First-principles data

Au4KSn6 in Fddd, orthorhombic, r²SCAN geometry, a < b < c setting
functional: LAK + Boltzmann transport with a constant relaxation time
remark: the same calculation in r2SCAN missed its lab check on Hall coefficients for a constant mean free path; so anisotropic that a polycrystal's value can lie far from the mean
ordinary weak-field Hall coefficient at 295 K (negative if electron-like) (field along a): 9.15 ×10⁻¹⁰ m³/C
ordinary weak-field Hall coefficient at 295 K (negative if electron-like) (field along b): 9.70 ×10⁻¹⁰ m³/C
ordinary weak-field Hall coefficient at 295 K (negative if electron-like) (field along c): 1.52 ×10⁻¹⁰ m³/C
ordinary weak-field Hall coefficient at 295 K (negative if electron-like) (averaged over directions): 6.79 ×10⁻¹⁰ m³/C

Li3Sn4Zn2 in P63/mmc, hexagonal, relaxed using the r2SCAN functional
functional: HSE06 + Boltzmann transport with a constant relaxation time
remark: the same calculation in r2SCAN missed its lab check on Hall coefficients for a constant mean free path
ordinary weak-field Hall coefficient at 295 K (negative if electron-like) (field along a): 16.6 ×10⁻¹⁰ m³/C
ordinary weak-field Hall coefficient at 295 K (negative if electron-like) (field along c): 13.9 ×10⁻¹⁰ m³/C
ordinary weak-field Hall coefficient at 295 K (negative if electron-like) (averaged over directions): 15.7 ×10⁻¹⁰ m³/C

C4RhSc3 in Immm, orthorhombic, r²SCAN geometry, a < b < c setting
functional: PBEsol + Boltzmann transport with a constant mean free path
remark: the same calculation in r2SCAN missed its lab check; the lattice has imaginary phonons at 295 K in one or more functionals; a component's sign depends on the scattering that is assumed; so anisotropic that a polycrystal's value can lie far from the mean
ordinary weak-field Hall coefficient at 295 K (negative if electron-like) (field along a): -3.04 ×10⁻¹⁰ m³/C
ordinary weak-field Hall coefficient at 295 K (negative if electron-like) (field along b): 1.94 ×10⁻¹⁰ m³/C
ordinary weak-field Hall coefficient at 295 K (negative if electron-like) (field along c): 2.40 ×10⁻¹⁰ m³/C
ordinary weak-field Hall coefficient at 295 K (negative if electron-like) (averaged over directions): 0.431 ×10⁻¹⁰ m³/C

Ge3LaRu in I4mm, tetragonal, relaxed using the r2SCAN functional
functional: HSE06 + Boltzmann transport with a constant relaxation time
remark: the same calculation in r2SCAN missed its lab check on Hall coefficients for a constant mean free path
ordinary weak-field Hall coefficient at 295 K (negative if electron-like) (field along a): 1.83 ×10⁻¹⁰ m³/C
ordinary weak-field Hall coefficient at 295 K (negative if electron-like) (field along c): 3.73 ×10⁻¹⁰ m³/C
ordinary weak-field Hall coefficient at 295 K (negative if electron-like) (averaged over directions): 2.46 ×10⁻¹⁰ m³/C

Heusler Ga2IrLi
functional: r2SCAN + Boltzmann transport with electron-phonon scattering
remark: this method missed its lab check on Hall coefficients for a constant mean free path
ordinary weak-field Hall coefficient at 295 K (negative if electron-like): 1.26 ×10⁻¹⁰ m³/C
phonon-limited Hall mobility at 295 K: 7.2 cm²/(V s)

CuLuSi in P63/mmc, hexagonal, relaxed using the r2SCAN functional
functional: HSE06 + Boltzmann transport with a constant mean free path
remark: the same calculation in r2SCAN missed its lab check; the mean Hall coefficient's sign depends on the scattering that is assumed
ordinary weak-field Hall coefficient at 295 K (negative if electron-like) (field along a): 0.779 ×10⁻¹⁰ m³/C
ordinary weak-field Hall coefficient at 295 K (negative if electron-like) (field along c): -6.76 ×10⁻¹⁰ m³/C
ordinary weak-field Hall coefficient at 295 K (negative if electron-like) (averaged over directions): -1.74 ×10⁻¹⁰ m³/C

KNb4O6 in P4/mmm, tetragonal, relaxed using the r2SCAN functional
functional: LAK + Boltzmann transport with a constant mean free path
remark: the same calculation in r2SCAN missed its lab check
ordinary weak-field Hall coefficient at 295 K (negative if electron-like) (field along a): 1.14 ×10⁻¹⁰ m³/C
ordinary weak-field Hall coefficient at 295 K (negative if electron-like) (field along c): 2.42 ×10⁻¹⁰ m³/C
ordinary weak-field Hall coefficient at 295 K (negative if electron-like) (averaged over directions): 1.56 ×10⁻¹⁰ m³/C

antiperovskite CTlY3 in Pm-3m, cubic, relaxed using the r2SCAN functional
functional: r2SCAN + Boltzmann transport with a constant relaxation time
remark: this method missed its lab check on Hall coefficients for a constant mean free path; its Fermi surface is small, so slight doping could change this greatly
ordinary weak-field Hall coefficient at 295 K (negative if electron-like): -327 ×10⁻¹⁰ m³/C

PtTl2 in I4/mcm, tetragonal, relaxed using the r2SCAN functional
functional: PBEsol + Boltzmann transport with a constant relaxation time
remark: the same calculation in r2SCAN missed its lab check on Hall coefficients for a constant mean free path; a component's sign depends on the scattering that is assumed
ordinary weak-field Hall coefficient at 295 K (negative if electron-like) (field along a): 1.44 ×10⁻¹⁰ m³/C
ordinary weak-field Hall coefficient at 295 K (negative if electron-like) (field along c): -2.77 ×10⁻¹⁰ m³/C
ordinary weak-field Hall coefficient at 295 K (negative if electron-like) (averaged over directions): 0.034 ×10⁻¹⁰ m³/C

CCdTi2 MAX phase, relaxed using the r2SCAN functional
functional: PBEsol + Boltzmann transport with a constant relaxation time
remark: the same calculation in r2SCAN missed its lab check on Hall coefficients for a constant mean free path; a component's sign depends on the scattering that is assumed; so anisotropic that a polycrystal's value can lie far from the mean
ordinary weak-field Hall coefficient at 295 K (negative if electron-like) (field along a): 5.31 ×10⁻¹⁰ m³/C
ordinary weak-field Hall coefficient at 295 K (negative if electron-like) (field along c): 0.080 ×10⁻¹⁰ m³/C
ordinary weak-field Hall coefficient at 295 K (negative if electron-like) (averaged over directions): 3.56 ×10⁻¹⁰ m³/C

Ni12P7Y2 in P-6, hexagonal, relaxed using the r2SCAN functional
functional: LAK + Boltzmann transport with a constant relaxation time
remark: the same calculation in r2SCAN missed its lab check on Hall coefficients for a constant mean free path; so anisotropic that a polycrystal's value can lie far from the mean
ordinary weak-field Hall coefficient at 295 K (negative if electron-like) (field along a): 2.77 ×10⁻¹⁰ m³/C
ordinary weak-field Hall coefficient at 295 K (negative if electron-like) (field along c): 3.44 ×10⁻¹⁰ m³/C
ordinary weak-field Hall coefficient at 295 K (negative if electron-like) (averaged over directions): 3.00 ×10⁻¹⁰ m³/C

N5Nb4 in I4/m, tetragonal, relaxed using the r2SCAN functional
functional: PBEsol + Boltzmann transport with a constant mean free path
remark: the same calculation in r2SCAN missed its lab check; so anisotropic that a polycrystal's value can lie far from the mean
ordinary weak-field Hall coefficient at 295 K (negative if electron-like) (field along a): -2.35 ×10⁻¹⁰ m³/C
ordinary weak-field Hall coefficient at 295 K (negative if electron-like) (field along c): -9.61 ×10⁻¹⁰ m³/C
ordinary weak-field Hall coefficient at 295 K (negative if electron-like) (averaged over directions): -4.77 ×10⁻¹⁰ m³/C

full-Heusler Ga2LiRh, relaxed using the r2SCAN functional
functional: HSE06 + Boltzmann transport with a constant relaxation time
remark: the same calculation in r2SCAN missed its lab check on Hall coefficients for a constant mean free path
ordinary weak-field Hall coefficient at 295 K (negative if electron-like): 0.928 ×10⁻¹⁰ m³/C

ZrPdSb in Pnma, r2SCAN structure, axes b < a < c
functional: LAK + Boltzmann transport with a constant mean free path
remark: the same calculation in r2SCAN missed its lab check
ordinary weak-field Hall coefficient at 295 K (negative if electron-like) (field along a): 11.5 ×10⁻¹⁰ m³/C
ordinary weak-field Hall coefficient at 295 K (negative if electron-like) (field along b): 6.39 ×10⁻¹⁰ m³/C
ordinary weak-field Hall coefficient at 295 K (negative if electron-like) (field along c): 7.62 ×10⁻¹⁰ m³/C
ordinary weak-field Hall coefficient at 295 K (negative if electron-like) (averaged over directions): 8.52 ×10⁻¹⁰ m³/C

B2Mo2Ru in Pnnm, orthorhombic, r²SCAN meta-GGA geometry, axes labelled b, a, c from longest to shortest
functional: PBEsol + Boltzmann transport with a constant mean free path
remark: the same calculation in r2SCAN missed its lab check; the mean Hall coefficient's sign depends on the scattering that is assumed; so anisotropic that a polycrystal's value can lie far from the mean
ordinary weak-field Hall coefficient at 295 K (negative if electron-like) (field along a): -1.76 ×10⁻¹⁰ m³/C
ordinary weak-field Hall coefficient at 295 K (negative if electron-like) (field along b): 1.68 ×10⁻¹⁰ m³/C
ordinary weak-field Hall coefficient at 295 K (negative if electron-like) (field along c): 0.933 ×10⁻¹⁰ m³/C
ordinary weak-field Hall coefficient at 295 K (negative if electron-like) (averaged over directions): 0.286 ×10⁻¹⁰ m³/C

Au4KSn2 in I-4c2, tetragonal, relaxed using the r2SCAN functional
functional: HSE06 + Boltzmann transport with a constant mean free path
remark: the same calculation in r2SCAN missed its lab check
ordinary weak-field Hall coefficient at 295 K (negative if electron-like) (field along a): -3.30 ×10⁻¹⁰ m³/C
ordinary weak-field Hall coefficient at 295 K (negative if electron-like) (field along c): 9.28 ×10⁻¹⁰ m³/C
ordinary weak-field Hall coefficient at 295 K (negative if electron-like) (averaged over directions): 0.894 ×10⁻¹⁰ m³/C